| Crystal | Space group | Case | Method | Remark | Result | observed |
|---|---|---|---|---|---|---|
| PdNi3Si4 | Pm | +2% uniaxial strain along [001] | DFT (PBEsol) | - | calculated VBM–CBM gap 0.00 eV | - |
| In3P2As | P3m1, no. 156 | - | HSE06@PBE | - | calculated lowest direct band-gap energy E_dir 0.872 eV | - |
| Ni3O2 (nickel oxide) | R-3m, no. 166 | - | DFT (PBE) | - | ρλ along the c-axis 20.36 10⁻¹⁶ Ω m² | - |
| MoFeCo2P2 | P-62m | +3% uniaxial strain along [0001] | DFT (PBE) | - | net spin moment 0.41 μ_B/atom | - |
| Na6SiSe | P-6m2, no. 187 | - | DFT-LDA | - | formation energy -0.28 eV atom⁻¹ | - |
| MoPtS4 (molybdenum platinum sulfide) | C2/m, no. 12 | - | optB88-vdW | - | DOS within ~0.2 eV of EF 0.526 states/eV per atom | - |
| Nb2O5 | P2/m | - | PBE+D2 | doubtful: it includes the strain energy of another functional's geometry | formation energy -2.64 eV atom⁻¹ | formation enthalpy = -1902 kJ/mol, or -2.8162 eV/atom (α, 298 K) |
| HfSSe | R3m, no. 160 | +2% uniaxial deformation along [1-100] | PBE+D3(BJ) | - | calculated lowest direct band-gap energy E_dir 0.308 eV | - |
| Ca3BaS (calcium barium sulfide) | Pm-3m, no. 221 | - | PET-OMAD-S (machine-learned potential) | - | modulus of rigidity (Hill average) 6.04 GPa; polycrystalline Young's modulus (Hill) 16.94 GPa; elastic modulus C11 30.56 GPa; elastic modulus C12 28.11 GPa; elastic modulus C44 14.78 GPa | - |
| MoSTe | R3m, no. 160 | - | rev-vdW-DF2 | - | average volume per atom 21.7 Å^3/atom | - |
| YIn3Si2 (yttrium indium silicide) | P6/mmm, no. 191 | - | DFT (PBEsol) | - | DOS within ~0.2 eV of EF 0.588 states/eV per atom | - |
| Ba2SrTi3O9 | Cmmm | at 20 GPa | WC | - | average volume per atom 11.3 Å^3/atom | - |